Calculated properties

La8I7 (P-6m2, No. 187), spin-paired calculation; r²SCAN; enthalpy of formation -1.10 eV per atom
RbThSbSe (R3m, No. 160); HSE; calculated energy band gap 1.42 eV
KLiMnSe2 (I-4m2, No. 119); r²SCAN; density ρ 3.56 g cm⁻³; E_compound − E_competing phases -11 meV per atom; crystal binding energy relative to isolated atoms 3.44 eV per atom
Tl2Cd2Te3 (Imm2, No. 44); r²SCAN+rVV10; net spin moment 0.00 Bohr magnetons per atom
TiSi4C5 (P3m1); GGA-PBE; bulk modulus K 202 GPa
BaUN2 (P6_3/mmc, No. 194); GGA-PBE; net spin moment 0.42 Bohr magnetons per atom
Sr3Ir2O9 (Cm, No. 8); r²SCAN; density ρ 7.39 g cm⁻³; crystal binding energy relative to isolated atoms 5.12 eV per atom
Sr2CrVO6 (P4/mmm); r²SCAN+U; enthalpy of formation -2.84 eV per atom